Computed values

We ran HSE06 on the vacancy–hafnium complex (VAl–HfAl) in wurtzite AlN (space group No. 186) (charge +1, spin 3/2, about Cs symmetry, nucleus: Al with 4 N at 1.87 to 1.88 Å, 1.88 Å from the atom with the most spin, mean of 2 alike) (remark: the ground state is unsure; the isotropic part lacks core polarization) and found that its principal ²⁷Al hyperfine coupling of smallest magnitude is -9.01 MHz, its principal ²⁷Al hyperfine coupling of second-largest magnitude is -9.98 MHz and its principal ²⁷Al hyperfine coupling of largest magnitude is -10.2 MHz.
When iridium at an interstitial site (Ir$_{i}$) in α-Al$_2$O$_3$ (charge +2, spin 1/2, about Ci symmetry, nucleus: Al with 6 O at 1.82 to 2.08 Å, 2.87 Å from the atom with the most spin, mean of 2 alike) is calculated with HSE06 (remark: the isotropic part lacks core polarization), the principal ²⁷Al hyperfine coupling of smallest magnitude is -1.78 MHz, the principal ²⁷Al hyperfine coupling of second-largest magnitude is -3.37 MHz and the principal ²⁷Al hyperfine coupling of largest magnitude is -3.62 MHz.
When the carbon–aluminum complex (CO–AlHf) in ordered Hf$_{0.5}$Zr$_{0.5}$O$_2$ (space group No. 7) (polar orthorhombic phase, Hf and Zr in alternate (001) planes, charge 0, spin 1/2, on the O site with 2 Hf and 1 Zr at a mean 2.11 Å, about C1 symmetry, nucleus: Al with 3 O at 1.77 to 1.85 Å and 1 C at 1.93 Å, part of the defect, 1.93 Å from the atom with the most spin) is calculated with HSE06 (remark: the isotropic part lacks core polarization), the principal ²⁷Al hyperfine coupling of smallest magnitude is -44.9 MHz, the principal ²⁷Al hyperfine coupling of second-largest magnitude is -49.5 MHz and the principal ²⁷Al hyperfine coupling of largest magnitude is -51.4 MHz.